Simulation summary

Calculations on CuYSTe in P21/c, No. 14 with PET-OMat-S (machine-learned potential) (remark: without LO-TO splitting) yield a highest optical phonon frequency at Γ of 288 cm^-1. With hybrid DFT (HSE06), we obtain for PdZrGe in P63mc, No. 186 (remark: without LO-TO splitting) a highest optical phonon frequency at Γ of 233 cm^-1. With PET-OMAD-S (machine-learned potential), we obtain for Ir6TiNb in P-6m2, No. 187 (remark: without LO-TO splitting) a highest optical phonon frequency at Γ of 254 cm^-1. Calculations on ordered Ga0.6Al0.4P0.8As0.2 in R3m, No. 160 with SevenNet-0 (machine-learned potential) (remark: without LO-TO splitting) yield a highest optical phonon frequency at Γ of 396 cm^-1. With PET-OMat-S (machine-learned potential), we obtain for CuYBaTe2Se in Cmc21, No. 36 (remark: without LO-TO splitting) a highest optical phonon frequency at Γ of 178 cm^-1. Calculations on SiP4Se7 in P-3m1, No. 164 with rVV10 (remark: without LO-TO splitting) yield a highest optical phonon frequency at Γ of 326 cm^-1. With PET-OMat-S+D3(BJ) (machine-learned potential), we obtain for C2H7ClN4O5 in P21/c (remark: without LO-TO splitting) a highest optical phonon frequency at Γ of 3549 cm^-1. With PET-OMat-S (machine-learned potential), we obtain for Ti3TaCoAl5 in P4mm (remark: without LO-TO splitting) a highest optical phonon frequency at Γ of 355 cm^-1. With PET-OMat-S (machine-learned potential), we obtain for AlCu2Ni3 in C2/m, No. 12 (remark: without LO-TO splitting) a highest optical phonon frequency at Γ of 324 cm^-1. Calculations on IrNi4 in I4/mmm with DFT-LDA (remark: without LO-TO splitting) yield a highest optical phonon frequency at Γ of 294 cm^-1. Calculations on LiBGeO4 in I-4, No. 82 with DFT (PBEsol) (remark: without LO-TO splitting) yield a highest optical phonon frequency at Γ of 924 cm^-1. Calculations on NaKCsP in P-3m1, No. 164 with DFT (r2SCAN) (remark: without LO-TO splitting) yield a highest optical phonon frequency at Γ of 182 cm^-1.